First-principles data

Calculations on rhombohedral strontium digermanide [#166] with r²SCAN yield a Drude plasma frequency of 1.68 eV, a √⟨v_F²⟩ of 4.56 ×10⁵ m/s, an electrical resistivity times electron MFP of 92.7 ×10⁻¹⁶ Ω m², a plasma frequency along the direction where it is lowest of 1.42 eV, a Drude plasma energy (maximum over directions) of 2.11 eV and a ρλ product along the best axis of 71.6 ×10⁻¹⁶ Ω m².
With r²SCAN, we obtain for orthorhombic AgSn$_{5}$ [#65] a 400–700 nm absorption cross section per volume of a sphere in water in the small-particle limit of 5.9 μm²/μm³ and a 700–1350 nm absorption cross section per volume of a sphere in water in the small-particle limit of 1.6 μm²/μm³.